Computed values

Formula & Case & Method & Remark & sum of the two in-plane components of the infrared intensity per cell [km/mol] \\
\hline
α-cristobalite SiO2(101) with 4.9 single silanols per nm² & band of the wag of CH2 bonded to two C (mixed with the C-C stretch of CH bonded to two C and Ru; bend of CH bonded to two C and Ru; one mode per cell) at the reacting site before the step O-Ru(EtCp)* + N2H4 → O-Ru(NHNH2)* + EtCpH (earlier: Ru(EtCp)(dmpd) binds at O-H and loses dmpd as Hdmpd; dmpd = 2,4-dimethylpentadienyl), 1.6 nm² cell & DFT-PBEsol & not checked against measurements; another conformer than in r2SCAN+rVV10; rough, from few k-points & 9.2 \\